With DFT-LDA, we obtain for lanthanum-doped Al0.75Sc0.25N, hexagonal BN-like polymorph with planarity enforced, 8.33% cation-site doping (on a wurtzite-phase (0001) template at +3% epitaxial strain, single quasirandom Al32Sc12La4N48 supercell) (remark: not checked against measurements) an energy relative to the wurtzite film of 135.4 meV per formula unit.
With GGA-PBEsol, we obtain for scandium-doped AlN, hexagonal BN-like polymorph with planarity enforced, 33.3% cation-site doping (on a wurtzite-phase (0001) template at -2% epitaxial strain, single quasirandom Al32Sc16N48 supercell) (remark: not checked against measurements) an energy relative to the wurtzite film of 330.1 meV per formula unit.
Calculations on boron-doped GaN, hexagonal BN-like polymorph with planarity enforced, 8.33% cation-site doping (on a wurtzite-phase (0001) template at 0% epitaxial strain, single quasirandom Ga44B4N48 supercell) with r2SCAN+rVV10 (remark: not checked against measurements) yield an energy relative to the wurtzite film of 484.7 meV per formula unit.
With GGA-PBEsol, we obtain for lanthanum-doped AlN, hexagonal BN-like polymorph with planarity enforced, 8.33% cation-site doping (on a wurtzite-phase (0001) template at +3% epitaxial strain, single quasirandom Al44La4N48 supercell) (remark: not checked against measurements) an energy relative to the wurtzite film of 225.4 meV per formula unit.
Calculations on layered hexagonal (held flat) AlN (clamped to the wurtzite phase's (0001) plane at 0% biaxial strain) with HSE06 on r2SCAN+rVV10 geometries (remark: not checked against measurements) yield an energy relative to the wurtzite film of 431.1 meV per formula unit.
With r²SCAN, we obtain for yttrium-doped GaN, hexagonal BN-like polymorph with planarity enforced, 33.3% cation-site doping (on a wurtzite-phase (0001) template at +3% epitaxial strain, single quasirandom Ga32Y16N48 supercell) (remark: not checked against measurements) an energy relative to the wurtzite film of 225.6 meV per formula unit.
Calculations on the layered hexagonal polymorph of ZnO with its layers kept planar (epitaxial constraint: wurtzite-phase (0001), biaxial strain +1%) with RPA@r2SCAN on r2SCAN+rVV10 geometries (remark: not checked against measurements) yield an energy relative to the wurtzite film of 222.1 meV per formula unit.
Calculations on layered hexagonal (held flat) Al0.67Sc0.33N with Y on 8.33% of the cation sites (clamped to the wurtzite phase's (0001) plane at 0% biaxial strain, one quasi-random Al28Sc16Y4N48 cell) with HSE06 on r2SCAN+rVV10 geometries (remark: not checked against measurements) yield an energy relative to the wurtzite film of 220.0 meV per formula unit.